Computed values

- low-density non-crystalline InGaZnO4 (mass density 4.75 g/cm³), Ga atom (bonded to 4 O; 3.72 Å from the defect) at interstitial H (charge +1; as a hydroxyl; nearest metals Ga at 2.4 Å, In at 2.7 Å, Ga at 3.3 Å, Zn at 3.5 Å and Ga at 3.7 Å): r2SCAN (remark: such values missed their lab check; a learned potential made the glass) C_Q (e²qQ/h) of ⁷¹Ga -22.2 MHz, EFG asymmetry parameter η 0.88